Computed values

Within DFT-PBE, In2GaAlP4 [Amm2] is found to have an average distance d_avg from In to the 4 nearest atoms of 2.556 Å.
monoclinic In2PAs [Cm, monoclinic] was studied in DFT-PBE, where its average distance d_avg from In to the 4 nearest atoms equals 2.624 Å.